Computed values

[r²SCAN ΔSCF] amorphous indium gallium zinc oxide with an atomic ratio of In:Ga:Zn = 3:1:2, nearest metal to an H on metal at interstitial H (charge -1) (remark: not checked against measurements; a learned potential made the glass; without the cell's charged background, about 0.2 eV higher per unit of positive charge; some sites aren't minima in HSE06; some sites include a lasting rearrangement of the glass; most sites probably have a lower form): Zn 2p core-level binding energy shift relative to the Zn average in the defect-free film, averaged over the 6 sites bonded to 3 O and 1 H = 0.01 eV, Zn 2p core-level binding energy shift relative to the Zn average in the defect-free film, averaged over the 7 sites bonded to 4 O and 1 H = 0.09 eV
[r²SCAN+rVV10] polar orthorhombic (Pca21) Hf0.5Zr0.5O2, (011) film at +2% biaxial strain, one quasi-random Hf16Zr16O64 cell, uniform polarization reversal through the tetragonal structure (remark: this method missed its lab check; the tetragonal structure is distorted; real films switch at far lower fields): intrinsic coercive field from the maximum slope of the switching path, forward = 13.3 MV/cm, intrinsic E_c from the steepest slope of the path (backward) = 12.7 MV/cm
[transition-state theory on r²SCAN+rVV10] (110) face of In0.5Ga0.5As with no preadsorbed species, etch step CH2F2(g) → CH2F (on 1 As) + F (on 1 Ga) (CH2F2 breaking its C-F bond), 1.46 nm² cell (remark: not checked against measurements; the alloy is an ordered stand-in): log10 of the forward rate per vacant site (s⁻¹) from the gas at a reactant partial pressure of 1 Torr and 25 °C = -5.7, log10 of the forward rate per vacant site (s⁻¹) from the gas at a reactant partial pressure of 1 Torr and 250 °C = -2.6, log10 of the forward rate per vacant site (s⁻¹) from the gas at a reactant partial pressure of 1 Torr and 600 °C = -0.7, log₁₀ of the surface reaction rate constant k (s⁻¹) from the adsorbed state at 25 °C = -1.8, log₁₀ of the surface reaction rate constant k (s⁻¹) from the adsorbed state at 250 °C = 3.8, log₁₀ of the surface reaction rate constant k (s⁻¹) from the adsorbed state at 600 °C = 6.8
[r²SCAN+rVV10 with HSE06 band edges] GaAlSb2 (P-4m2), Sr on Ga's site, an ordered alloy (remark: a further charge may be stable; this method missed its lab check): most positive stable charge state = 0.00 e, lowest stable charge state = -1 e
[B2GP-PLYP-D3(BJ)//ωB97X-D3(BJ)] NbCl4(C2H4)⁺ formation from gas-phase NbCl5(C2H4) (e⁻ + NbCl5(C2H4) → NbCl4(C2H4)⁺ + Cl + 2e⁻) (remark: not checked against measurements): thermochemical threshold at 0 K = 10.43 eV
[PBEsol on HSE06 geometries] HfO2 (hafnium oxide) (Pca21), (Si_Hf + H_i) complex, charge 0, spin 1/2, about C1 symmetry (remark: this charge is never the stable one; the electron may be partly the host's own): total net spin on hydrogen atoms = 0.21 electrons, total net spin on hafnium atoms = 0.05 electrons, total net spin on oxygen atoms = 0.38 electrons, total net spin on silicon atoms = 0.36 electrons
[HSE06] zinc blende gallium arsenide, point defect W_i, charge +2, spin 1, about C3v symmetry, nucleus: As with 4 Ga at 2.38 to 2.47 Å, 5.07 Å from the atom with the most spin, mean of 3 alike (remark: the isotropic part lacks core polarization; in a test radical the isotropic part was over 25% off the all-electron value): A_iso(⁷⁵As) = 16.8 MHz, axial component T of the As-75 hyperfine tensor (A∥ = a_iso + 2T) = 3.45 MHz
[LAK on r²SCAN geometries] non-crystalline In-Ga oxide of metal composition In:Ga = 1:2, O atom (bonded to 2 In and 1 Ga; 3.06 Å from the defect) at an O vacancy (charge 0; the missing O was bonded to 3 Ga; nearest metals Ga at 1.6 Å, Ga at 1.7 Å, Ga at 2.3 Å, Ga at 2.9 Å and Ga at 3.1 Å) (remark: such values missed their lab check; a learned potential made the glass): ¹⁷O NMR quadrupolar coupling parameter C_Q = 2.80 MHz